| Formula | Symmetry | Case | Functional | Remark | Result |
|---|---|---|---|---|---|
| triclinic LaMnAl11 | P-1, No. 2 | - | v2-sregTM | - | near-Fermi-level density of states (DOS, window half-width ≈ 0.4 eV) 0.471 states/eV per atom |
| SrGa6 | P4/mmm | Si substituting for Ga (3-fold site), 1 in 24 | GGA-PBEsol | - | near-Fermi-level density of states (DOS, window half-width ≈ 0.4 eV) 0.290 states/eV per atom |
| orthorhombic IrNi3Si2 | Pmc21, No. 26 | V_Ir^{0} center, simulation box of 24 atoms | HSE | - | near-Fermi-level density of states (DOS, window half-width ≈ 0.4 eV) 0.177 states/eV per atom |
| Ti3Sb | Pm-3n | - | LDA | - | near-Fermi-level density of states (DOS, window half-width ≈ 0.4 eV) 1.525 states/eV per atom |
| hexagonal TiCoSi | P-62m, No. 189 | Au_Si center (next to 6 Co and 3 Ti), x_Au = 11.1% | OFR2 | doubtful: the average over energy may be far from the value at the Fermi level itself, and can even change the other way | near-Fermi-level density of states (DOS, window half-width ≈ 0.4 eV) 0.718 states/eV per atom |
| tetragonal Pt4Ag5 | I4/mmm, No. 139 | - | optB88-vdW | - | near-Fermi-level density of states (DOS, window half-width ≈ 0.4 eV) 0.688 states/eV per atom |
| 1T-titanium(IV) telluride | - | Sn_Te center, 1-in-18 replacement | rVV10 | - | near-Fermi-level density of states (DOS, window half-width ≈ 0.4 eV) 0.647 states/eV per atom |
| tetragonal ScMo2Al4 | I4/mmm, No. 139 | V_Mo^{0} center, simulation box of 28 atoms | HSE12s | - | near-Fermi-level density of states (DOS, window half-width ≈ 0.4 eV) 0.333 states/eV per atom |
| monoclinic Ba2CaIn2Sb4 | C2/m, No. 12 | V_Sb^{0} center (7-fold site), simulation box of 36 atoms | r²SCAN | - | near-Fermi-level density of states (DOS, window half-width ≈ 0.4 eV) 0.211 states/eV per atom |
| orthorhombic Ca4Pd3Ag | Pmm2, No. 25 | - | LDA | - | near-Fermi-level density of states (DOS, window half-width ≈ 0.4 eV) 0.365 states/eV per atom |
| hexagonal Fe3Al2Si | P63/mmc, No. 194 | - | HISS | - | near-Fermi-level density of states (DOS, window half-width ≈ 0.4 eV) 0.282 states/eV per atom; spin polarization near the Fermi level -19.34 %; maximum local spin moment 2.518 μ_B |
| orthorhombic Y2Pd5Cu5 | Pmmm, No. 47 | Cd_Pd center (next to 4 Cu, 5 Pd and 3 Y), 1-in-10 replacement | r2SCAN+rVV10 | - | near-Fermi-level density of states (DOS, window half-width ≈ 0.4 eV) 0.364 states/eV per atom |
| tetragonal CaLa5S8 | I-4, No. 82 | Ca_La^{0} center (site 1 of 2), simulation box of 28 atoms | HSE | - | near-Fermi-level density of states (DOS, window half-width ≈ 0.4 eV) 0.333 states/eV per atom |
| tetragonal YTiIr2Al | I-4m2, No. 119 | V_Y^{0} center, simulation box of 25 atoms | rVV10+SOC | - | near-Fermi-level density of states (DOS, window half-width ≈ 0.4 eV) 0.671 states/eV per atom |
| tetragonal SrCr2P2 | I4/mmm, No. 139 | La_Sr center, 1-in-5 replacement | AM05 | - | near-Fermi-level density of states (DOS, window half-width ≈ 0.4 eV) 0.734 states/eV per atom; total spin magnetic moment of the cell 0.000 μ_B; maximum local spin moment 1.347 μ_B |
| tetragonal LaAl2Si2 | I4/mmm, No. 139 | - | HISS | - | near-Fermi-level density of states (DOS, window half-width ≈ 0.4 eV) 0.396 states/eV per atom |
| trigonal HfZrTaS6 | P3m1, No. 156 | - | r2SCAN+rVV10 | - | near-Fermi-level density of states (DOS, window half-width ≈ 0.4 eV) 0.263 states/eV per atom |
| tetragonal Zr2WSi2 | P4/mbm, No. 127 | - | HSE | - | near-Fermi-level density of states (DOS, window half-width ≈ 0.4 eV) 0.276 states/eV per atom |
| triclinic Ge10Si5C | P1, No. 1 | V_Si^{0} center (site 3 of 5), simulation box of 32 atoms | GFN1-xTB (tight binding) | - | near-Fermi-level density of states (DOS, window half-width ≈ 0.4 eV) 0.294 states/eV per atom |
| rhombohedral Zr4O | R-3, No. 148 | C_O center (site 1 of 2), 1-in-6 replacement | LDA | - | near-Fermi-level density of states (DOS, window half-width ≈ 0.4 eV) 0.744 states/eV per atom |
| HfTa5N6 | P-3m1 | - | TM | - | near-Fermi-level density of states (DOS, window half-width ≈ 0.4 eV) 0.304 states/eV per atom |
| hexagonal Ti5Ge3O | P63/mcm, No. 193 | V_O^{0} center, simulation box of 36 atoms | GGA-PBEsol | - | near-Fermi-level density of states (DOS, window half-width ≈ 0.4 eV) 0.593 states/eV per atom |
| Pd7Te | Fm-3m | neutral Pd vacancy (next to 12 Pd), 32-atom cell | SG4 | - | near-Fermi-level density of states (DOS, window half-width ≈ 0.4 eV) 1.207 states/eV per atom |
| hexagonal CaYPd4In2 | P-6m2, No. 187 | - | HSE | - | near-Fermi-level density of states (DOS, window half-width ≈ 0.4 eV) 0.417 states/eV per atom |
| orthorhombic V3Cr3Mn2 | Pmmm, No. 47 | v_V^{0} center (site 2 of 3), simulation box of 32 atoms | HSEsol | - | near-Fermi-level density of states (DOS, window half-width ≈ 0.4 eV) 0.529 states/eV per atom |
| La4SnPTe2 | P2/m | neutral P-on-Te antisite (site 2 of 2), 32-atom cell | HISS | - | near-Fermi-level density of states (DOS, window half-width ≈ 0.4 eV) 0.246 states/eV per atom |
| monoclinic Ta3MoAs4P4 | Cm, No. 8 | - | optB88-vdW | - | near-Fermi-level density of states (DOS, window half-width ≈ 0.4 eV) 0.300 states/eV per atom |
| Pt3Cu | C2/m | neutral Pt vacancy (next to 12 Pt), 36-atom cell | HSE | - | near-Fermi-level density of states (DOS, window half-width ≈ 0.4 eV) 0.618 states/eV per atom |
| tetragonal La3Ni2N3P2 | I4/mmm, No. 139 | N_i^{0} center, simulation box of 50 atoms | SG4 | - | near-Fermi-level density of states (DOS, window half-width ≈ 0.4 eV) 0.325 states/eV per atom |
| cubic RhNiGe | F-43m, No. 216 | - | r²SCAN | - | near-Fermi-level density of states (DOS, window half-width ≈ 0.4 eV) 0.450 states/eV per atom; Voigt–Reuss–Hill shear modulus 57.84 GPa; Hill-averaged Young's modulus 157.1 GPa; second-order elastic constant C11 275.9 GPa; second-order elastic constant C12 138.3 GPa; second-order elastic constant C44 51.49 GPa |
| tetragonal MgMnAu14 | P4/mmm, No. 123 | - | BEEF-vdW | - | near-Fermi-level density of states (DOS, window half-width ≈ 0.4 eV) 0.342 states/eV per atom; spin polarization near the Fermi level -15.77 %; maximum local spin moment 4.146 μ_B |
| SrAg3Ga | I4mm | neutral Ga interstitial, 25-atom cell | GGA-PBEsol | - | near-Fermi-level density of states (DOS, window half-width ≈ 0.4 eV) 0.428 states/eV per atom |